Compound, Space group, Case, Method, Remark, Result
initially pristine α-quartz SiO2(0001) siloxane surface in which 3.5 oxygen atoms per nm² have each been exchanged for 2 Cl, -, "reaction O(surface) + 2 HCl(g) → 2 Cl(surface) + H2O(g), surface area of 1.44 nm² per cell", RPA@PBEsol//r2SCAN+rVV10, "not checked against measurements; a rebuilt layer, which a real surface needn't reach", "cumulative average reaction energy up to this coverage, starting from zero 0.26 eV"
amorphous HfO2 capacitor with TiN(001) electrodes and 5.2 excess O atoms per nm², -, model's only Hf atom bonded to six O and one N in the amorphous HfO2 in a stack, PBEsol on r2SCAN geometries, "atoms' shifts narrowly missed their lab check; one small model of the interface; the stack has a lower, rebuilt form; the shift's zero is unsure by a few tenths of an eV; the frozen core made Hf's shifts 21% too large in test molecules", initial-state Hf 4f binding-energy shift (relative to the mean line 3 to 5.5 Å from the metal in the amorphous HfO2) -0.29 eV
otherwise H-saturated Si(001)-2×1 with in-plane strain ε∥ = −1.5%, -, "reaction Cl* + H* → HCl(g) (recombinative desorption) at the two atoms of one dimer (Si-Cl and Si-H), A = 2.29 nm² per surface cell", r2SCAN+rVV10, the saddle may be that of another motion, ZPE contribution to the activation energy -0.05 eV
the bcc Nb(110) / bcc Mo(110) junction, -, "listed from the bottom up, strained by up to 2.4%, close-packed rows parallel", r2SCAN, an idealized interface, "Bader charge transfer per unit area, bottom Nb (positive when this Nb donates electrons) 2.5 e/nm²; areal Bader charge density of the top Mo -2.5 e/nm²"
a-InGaZnO4, -, "In atom (bonded to 5 O at 2.06 to 2.34 Å), non-defective cell, melt-quench realization 1", HSE06 on r2SCAN geometries, "such values missed their lab check, which had only other elements; a learned potential made the glass", nuclear quadrupole interaction constant C_Q(¹¹⁵In) 260 MHz
Ta3Ga2, "P4/mbm, No. 127", r²SCAN geometry, r2SCAN, -, "(ρ₀λ)_a, constant mean free path 27.4 ×10⁻¹⁶ Ω m²; product of bulk resistivity and electron mean free path for current along c, with constant mean free path 11.7 ×10⁻¹⁶ Ω m²; ratio λ/⟨σ⟩ of mean free path to direction-averaged conductivity (constant λ) 19.0 ×10⁻¹⁶ Ω m²"
F-bearing a-Al2O3 in a rearranged geometry after 1:2 exchange of O for F at 1.8 O sites/nm², -, "reaction O(surface) + 2 HF(g) → 2 F(surface) + H2O(g), surface area of 1.11 nm² per cell", RPBE//r2SCAN+rVV10, "not checked against measurements; a rebuilt layer, which a real surface needn't reach; one patch of a glass that a learned potential made", "cumulative average reaction energy up to this coverage, starting from zero -1.12 eV; mean reaction energy between 0.9 nm⁻² and this coverage -1.00 eV"
a-In2O3, -, "In atom (bonded to 5 O at 2.04 to 2.42 Å), non-defective cell, melt-quench realization 2", HSE06 on r2SCAN geometries, "such values missed their lab check, which had only other elements; a learned potential made the glass", nuclear quadrupole interaction constant C_Q(¹¹⁵In) 123 MHz
beta-Si3N4, -, "H_i–H_i, charge -1, spin 1/2, about Cs symmetry, nucleus: Si with 4 N at 1.71 to 1.74 Å, 5.58 Å from the atom with the most spin", HSE06, this charge is never the stable one; the isotropic part lacks core polarization, isotropic part of the ²⁹Si hyperfine tensor -11.2 MHz; silicon-29 dipolar hyperfine coupling constant (A∥ − A_iso)/2 -0.60 MHz
Mo(OH)* → Mo* + OH* step on silicon-terminated Mo3Si(110), -, -, rev-vdW-DF2, this method missed its lab check, transition-state energy relative to the adsorbed reactant 0.70 eV
Al7BN8, Cm, "Ge on B's site, an ordered alloy, with the pure elements as reservoirs", rev-vdW-DF2 with HSE06 band edges, not checked against measurements, formation energy (E_F = E_g/2) 0.65 eV; most stable charge state with the Fermi level at midgap 1 e
Ti-for-Al substitution at the metastable Σ5 (310)[001] STGB of θ-CuAl2, -, solute concentration at the boundary of 1 atom/0.91 nm², PBEsol, not checked against measurements, "Rice-Wang strengthening energy per solute atom (positive = strengthening, negative = embrittling), solute in its most stable site on either fracture surface 0.60 eV"
monoclinic HfO2, -, "Ni_Hf, minimum-energy configuration at every charge state", r2SCAN, the spin is unsure; not checked against measurements, E(0/−) - E_VBM 0.31 eV; pressure coefficient of the (0/-1) charge transition level with respect to the valence band edge 0 meV/GPa; d[E_C − ε(0/-1)]/dP 5 meV/GPa
"ZrO2 (polar orthorhombic, No. 29) doped with La on 3.12% of cation sites and F on 1.56% of anion sites", -, "zero stress, single Zr31LaO63F SQS cell, homogeneous polarization switching with polar and spacer layers interchanged", r2SCAN, not checked against measurements, ferroelectric switching energy barrier 44.2 meV per formula unit; energy difference between the reversed and initial states at fixed dopant positions 14.4 meV per formula unit; P_sp (half the switching charge along c) 49.3 μC/cm²
a free-standing (101) film of 10 cation layers cut from polar orthorhombic (Pca21) Hf0.5Zr0.5O2, -, "polar axis c, Hf and Zr in alternate planes, bare", r2SCAN+rVV10, not checked against measurements; includes the effect of the field from its faces' net charge, "surface excess energy per unit area relative to the parent crystal, averaged over both sides 2.268 J m⁻²; E − E(bulk monoclinic P21/c) 559.6 meV per cation"
4H-SiC, -, "P_Si–V_C, 4H, q = -1, sites: C (4 Si at 1.89 Å) and Si (4 C at 1.89–1.90 Å)", r2SCAN, the vacancy's electrons may be shared out unevenly, atoms-in-molecules (AIM) charge of one silicon atom 2.0 Å from the defect's center 1.85 e; average Bader charge of 3 C atoms 2.4 Å from the defect center -2.45 e; average Bader charge of 2 Si atoms 2.4 Å from the defect center 1.75 e; atoms-in-molecules (AIM) charge of one silicon atom 3.0 Å from the defect's center 2.72 e; average Bader charge of 3 C atoms 3.1 Å from the defect center -2.65 e; atoms-in-molecules (AIM) charge of one carbon atom 3.2 Å from the defect's center -2.67 e
the gas-phase protolysis SiH3N(CH3)2 + HCOOH → SiH2(N(CH3)2)(OCHO) + H2, -, -, ωB97X-D3(BJ), -, molar activation entropy from infinitely separated reactants along the singlet reaction path at 1 bar and 298 K -178.9 J/(mol K); zero-point energy of the singlet transition state relative to the separated reactants -3.4 kJ mol⁻¹
a single W adatom on W(110) with Pd in a quarter of its top layer, -, -, transition-state theory on RPBE with r2SCAN+rVV10's prefactor, not checked against measurements; the added element's arrangement is assumed, "surface-diffusion hop rate per path, lowest-barrier direction, 25 °C 8.1e-14 s⁻¹; surface-diffusion hop rate per path, lowest-barrier direction, 100 °C 1e-08 s⁻¹; surface-diffusion hop rate per path, lowest-barrier direction, 250 °C 0.0066 s⁻¹; surface-diffusion hop rate per path, lowest-barrier direction, 400 °C 11 s⁻¹"
gas-phase reaction Si(OCH3)3(CH2CH2CH3) + Si(OH)(OSiH3)3 → Si(OCH3)2(CH2CH2CH3)(OSi(OSiH3)3) + CH3OH, -, second reactant: a molecular model of a lone silanol; surface modeled: silica, PBE0-D3(BJ)//ωB97X-D3(BJ), not checked against measurements, "ΔH‡ (298 K, singlet path, vs. separated reactants) 48.5 kJ mol⁻¹"
antipolar orthorhombic (Pbca) HfO2 co-doped with 6.25 cat.% La and 3.12 cat.% Mo, -, "zero pressure, one Hf29La2MoO64 SQS", r2SCAN+rVV10, -, mean net Bader charge of La 2.15 e; mean net Bader charge of Hf 2.73 e; mean net Bader charge of Mo 2.85 e; mean net Bader charge of O -1.35 e
M-phase (P21/c) ZrO2 (011) film with 8 layers of metal ions and vacuum on both sides, -, H2O coverage of 1 per 38 Å² on each side, one-shot HSE06 on r2SCAN+rVV10 orbitals and geometries, not checked against measurements, E − E_ref (ref.: bulk monoclinic P21/c with isolated H2O at 0 K) 181.5 meV per cation
polar orthorhombic (Pca21) ZrO2 with Lu on 12.5% of the cation sites and Ta on 12.5% of the cation sites, -, "stress-free, one quasi-random Zr24Lu4Ta4O64 cell, uniform polarization reversal through the tetragonal structure", r2SCAN+rVV10, -, volume per cation site (TS) 34.03 Å3; computed electronic band gap (at the transition state) 4.10 eV
gaseous AlMe2(Me-amd), -, "name: (N,N'-dimethylacetamidinato)dimethylaluminium", PBE0-D3(BJ)//ωB97X-D3(BJ), not checked against measurements, first vertical ionization energy 7.88 eV; IE_ad 7.56 eV
Ti–N bond cleavage in Ti(OH)3-NHTi(OH)3 (a cluster model of an oxidized titanium nitride surface) by HCl in aqueous solution, -, "microsolvated by 3 additional H2O, c(preassociated etchant) = 1 mol/L, entering ligand first adds to the metal center", r2SCAN-D4/SMD//B3LYP-D4, "this method missed its lab check; the metal has fewer neighbors than in many solids, so may react far more easily than its film; the metal may hold too few waters; ωB97M-V's barriers on metals are below measured ones; forms with a further bridge, which can be much lower, were left out", Gibbs free energy of activation ΔG‡ at 25 °C for the greatest climb from the reactants or any previously reached minimum 11.6 kJ mol⁻¹; log10 of the Eyring rate constant per bond (s⁻¹) at 25 °C and 1 M preassociated etchant 10.8
O interstitial in an amorphous In-Zn mixed oxide (In:Zn = 2:1 by moles of metal), -, "at a site where it rests at charge 0 as a peroxide ion, with O bonded to In at 2.21 Å, In at 2.27 Å, In at 2.27 Å, and O bonded to In at 2.09 Å, In at 2.36 Å, In at 2.64 Å, Fermi level at the conduction band minimum, against ½O2", r2SCAN, "a learned potential made the glass; not checked against measurements, and a related check on crystals missed; one site in one model", energy of formation for charge state 0 0.81 eV; energy of formation for charge state -2 -0.51 eV
wurtzite GaN, -, "As_N–V_Ga, spin magnetic moments of 1 and 0 μB in charge states 0 and -1, respectively", DD-r2SCAN, the same atoms are lower as another defect; it has rearranged away from the named sites; one charge is never the lowest (negative U), mass-weighted atomic displacement between the relaxed 0 and -1 charge states 11.04 amu^½ Å; largest atomic displacement between the 0 and -1 charge states 1.02 Å
"C11b MoSi2(100) with a flat, clean surface", -, (1×1) surface cell, r2SCAN, -, "change in the topmost interlayer distance, relative to its unrelaxed value -6.9 %"
a-InGaZnO (In:Ga:Zn = 5:1:3), -, "O atom (neighbours Ga at 1.83 Å (which has 4 O), Zn at 1.95 Å (4 O), Zn at 2.03 Å (5 O), In at 2.19 Å (5 O); 3.55 Å from the defect) at interstitial H (charge -1; as H on metal; nearest metals Zn at 1.7 Å, In at 1.9 Å, In at 2.9 Å, Zn at 3.1 Å and In at 3.5 Å)", LAK on r2SCAN geometries, such values missed their lab check; a learned potential made the glass; usually not the lowest form at this charge; includes a lasting rearrangement of the glass, ¹⁷O QCC (C_Q) 2.24 MHz; η_Q 0.79
the reaction SiH2CH3* → CH3* + SiH2* on Ni-terminated δ-Ni2Si(100) (axes b < a < c), -, -, harmonic transition-state theory on rev-vdW-DF2, this method missed its lab check on barriers, decadic logarithm of the forward rate coefficient in s⁻¹ at 200 °C 1.6; decadic logarithm of the forward rate coefficient in s⁻¹ at 300 °C 3.5; decadic logarithm of the forward rate coefficient in s⁻¹ at 400 °C 4.8; log10 of the backward rate constant in site⁻¹ s⁻¹ at 300 °C and unit coverages 10.7
an extra Al atom in amorphous MgSiO3, -, "charge 0, mean over cells' lowest sites", r2SCAN+rVV10 on r2SCAN geometries, not checked against measurements; a learned potential made the glass; charge or spin leaves the guest in some cells; the glass settled further in some cells, insertion energy relative to bulk Al 0.67 eV; E_sol (ref. free Al atom) -3.07 eV
amorphous In-Ga-Zn oxide (In:Ga:Zn = 10:1:1), -, "O atom (bonded to 2 In and 1 Ga; 3.60 Å from the defect) at interstitial H (charge +1; as a hydroxyl; nearest metals Zn at 2.4 Å, In at 2.6 Å, Ga at 2.6 Å, In at 2.7 Å and In at 2.8 Å)", r2SCAN, "not checked against measurements; a learned potential made the glass; without the cell's charged background, about 0.2 eV higher per unit of positive charge; with the core hole its sign may differ", initial-state contribution to the O 1s binding energy shift from the average over O atoms in the defect-free film 0.18 eV; initial-state ΔBE(O 1s) vs. the same atom without the defect 0.01 eV
"single Pt atom on defective monolayer h-BN (free-standing, 4-atom vacancy: one N and its three first neighbours)", -, -, HSE06+rVV10 on r2SCAN+rVV10 geometries, the same calculation in r2SCAN+rVV10 missed its lab check, E_sheet + E_free atom − E_sheet+atom at the most stable site 7.23 eV; energy at the global minimum site vs. adatom on the pristine sheet -5.68 eV